DFT results

Within OFR2, CuTaGe (P4/nmm) (remark: doubtful: it includes the strain energy of another functional's geometry) is found to have a formation energy of -0.2 eV/atom.
Be2HgCd2S5 (R3m) was studied in HSE06 hybrid DFT, where its formation energy equals -0.7 eV/atom.
titanite-type CaGe2O5 (C2/c) was studied in TM (remark: doubtful: it includes the strain energy of another functional's geometry), where its formation energy equals -2.2 eV/atom.
Within DFT-LDA, Ga3Co3Mn3Nb2Ta (Imm2) (remark: doubtful: it includes the strain energy of another functional's geometry) is found to have a formation energy of -0.3 eV/atom.
Sn2ZrSe6 (C2/m) was studied in optB86b-vdW (remark: doubtful: it includes the strain energy of another functional's geometry), where its formation energy equals -0.6 eV/atom.
Y6P3TeSe2 (C2/m) was studied in r2SCAN meta-GGA, where its formation energy equals -2.0 eV/atom.
SiAsN (P213) was studied in rev-vdW-DF2 (remark: doubtful: it includes the strain energy of another functional's geometry), where its formation energy equals 0.1 eV/atom.
YSc2In3Te4S2 (C2) was studied in r2SCAN meta-GGA, where its formation energy equals -1.2 eV/atom.
Within DFT (PBEsol), PtHfBa2O6 (Fm-3m) is found to have a formation energy of -2.5 eV/atom.
Zn2Pd3Mo (P4/mmm) was studied in r2SCAN meta-GGA, where its formation energy equals -0.4 eV/atom.
Ta2AlLaO8 (P2/m) was studied in r2SCAN meta-GGA, where its formation energy equals -3.2 eV/atom.
Within SevenNet-l3i5 (machine-learned potential), In2Ag3Au (Pm) is found to have a formation energy of -0.1 eV/atom.
TiBaN2 (P4/nmm) was studied in r2SCAN meta-GGA, where its formation energy equals -1.6 eV/atom.
Within OFR2, ZnCdSe2 (P6_3mc) (remark: doubtful: it includes the strain energy of another functional's geometry) is found to have a formation energy of -0.7 eV/atom.
Within PET-OMat-S (machine-learned potential), CdPtNiZn (I-4m2) is found to have a formation energy of -0.2 eV/atom.
WNbSe4 (P2/m) was studied in DFT-LDA (remark: doubtful: it includes the strain energy of another functional's geometry), where its formation energy equals -0.6 eV/atom.